compound & symmetry & system & functional & remark & result \\
\hline
Sn$_2$S$_3$Te & C2/m, no. 12 & 2D form, 1 layer & HSE06+D3 & - & ionization energy 6.4 eV \\
SrYAgSTe$_2$ & Cmcm, no. 63 & - & PET-MAD-S 1.6 (machine-learned potential) & - & volume 28 Å³/atom \\
Ga$_2$TeSe & Pnma, no. 62 & 2D form, 1 layer & LDA & - & electron affinity 4.0 eV \\
nickel indium tin antimonide Ni$_6$In$_2$SnSb & P$\bar{6}$m2, no. 187 & neutral antisite antimony on the indium sublattice, 30-atom cell, from the pure elements & AM05 & doubtful: it includes the strain energy of another functional's geometry & formation energy -0.7 eV \\
yttrium lutetium sulfide YLuS$_3$ & Cmcm, no. 63 & (1 1 0) face, 14.3 Å film & HSE06 & - & electron affinity 4.2 eV \\
scandium indium aluminum nitride Sc$_2$InAlN$_4$ & P4/mmm, no. 123 & - & GGA-PBEsol & - & elastic constant C13 122.0 GPa; elastic constant C33 334.0 GPa; elastic constant C44 151.5 GPa; Poisson's ratio (Hill average) 0.218; longitudinal speed of sound in a polycrystal 8.417 km/s; transverse speed of sound in a polycrystal 5.054 km/s \\
pyrite-type GeN2 & Pa-3 & As substituting for Ge, 1 in 8 & HSE06 & - & calculated widest gap near the Fermi level 1.354 eV; calculated gap between filled and empty levels 0.000 eV \\
YAu3 & Pmmn & Ga substituting for Au (site 1 of 2), 1 in 24 & vdW-DF2 & doubtful: it includes the strain energy of another functional's geometry & substitution energy 0.5 eV \\
Ti2MnRh2AuAlGa & I212121 & - & r2SCAN+rVV10 & - & density of states within about 0.4 eV of the Fermi level 0.376 states/eV per atom; energy of mixing from Ti2MnRh2AuGa2 and Ti2MnRh2AuAl2 in the P-4m2 structure -0.562 meV/atom \\
Sn$_2$GeTe$_2$Se$_2$ & C2/m, no. 12 & - & GGA-PBEsol & - & density of states within about 0.4 eV of the Fermi level 0.382 states/eV per atom; shear modulus (Hill average) 13.32 GPa; Young's modulus (Hill average) 36.64 GPa; highest zone-centre vibration of the computed cell 176.0 cm⁻¹; energy of mixing from Sn2GeTe4 and Sn2GeSe4 in the C2/m structure 14.54 meV/atom; Poisson's ratio (Hill average) 0.375 \\
layered LiMoO$_2$ & R$\bar{3}$m, no. 166 & neutral lithium vacancy, 28-atom cell, from the pure elements & PET-MAD-S 1.6 (machine-learned potential) & doubtful: the cells may differ in a second way, such as a distortion that only some of them made, so their differences needn't come from the stated change & formation energy 1.0 eV \\
AgAuAl & Fmm2 & - & EAM (force field) & - & energy of mixing from Au2Al and Ag2Al in the I4/mmm structure 3.557 meV/atom \\
HfTiAsP & P$\bar{6}$m2, no. 187 & silicon replacing arsenic (next to 6 Hf), 12.5% Si & LAK & - & density of states within about 0.4 eV of the Fermi level 0.349 states/eV per atom \\
BeCu2SnTe4 & I-4 & Ag substituting for Cu (site 1 of 2), 1 in 8 & HSE06 & doubtful & calculated widest gap near the Fermi level 0.901 eV \\
hexagonal tungsten disilicide & P6$_2$22, no. 180 & aluminum replacing tungsten, 1 in 9 & HSE06 & doubtful: it includes the strain energy of another functional's geometry & substitution energy 3.4 eV \\
Sc$_4$InGaON$_5$ & Cm, no. 8 & far pair & MACE-MPA-0 (machine-learned potential) & - & interaction energy of the pair (negative for attraction) 0.298 eV \\
HfZr3Sn2N2 & P3m1 & Ti substituting for Zr (site 1 of 3), 1 in 12 & optB88-vdW & doubtful & density of states within about 0.4 eV of the Fermi level 0.503 states/eV per atom \\
zirconium tungsten nitride ZrWN$_2$ & P$\bar{6}$m2, no. 187 & neutral antisite tungsten on the zirconium sublattice, 32-atom cell, from the pure elements & r2SCAN+SOC & doubtful: it includes the strain energy of another functional's geometry & formation energy 3.5 eV \\
Mg2ScNbO6 & R3 & Sn substituting for Nb, 1 in 4 & TM & - & calculated widest gap near the Fermi level 3.879 eV; calculated gap between filled and empty levels 0.000 eV \\
Mg3AlB8 & P6/mmm & neutral Al vacancy, 48-atom cell & LDA & - & density of states within about 0.4 eV of the Fermi level 0.223 states/eV per atom \\
WRuNi2 & P4/mmm & - & MACE-MPA-0 (machine-learned potential) & - & shear modulus (Hill average) 119.5 GPa; Young's modulus (Hill average) 310.6 GPa; elastic constant C11 374.1 GPa; elastic constant C12 212.0 GPa; elastic constant C13 184.5 GPa; elastic constant C33 419.6 GPa \\
cadmium zinc sulfide Cd$_4$ZnS$_5$ & I$\bar{4}$, no. 82 & bromine replacing sulfur (next to 4 Cd), 1 in 15 & r²SCAN & - & lattice constant a 9.212 Å; lattice constant c 5.843 Å; mean distance from the doped site to its 4 nearest neighbours 2.855 Å; change in volume per atom 2.715 % \\
intermetallic Sc$_3$IrGa$_5$ & P$\bar{6}$2m, no. 189 & - & GGA-PBEsol & - & volume 17 Å³/atom \\
Cs$_2$IrFCl$_5$ & I4mm, no. 107 & - & r²SCAN & - & lattice constant a 7.227 Å; lattice constant c 10.17 Å; density 4.090 g/cm³; mean distance to the nearest neighbour 2.529 Å; shortest distance between two atoms 1.952 Å \\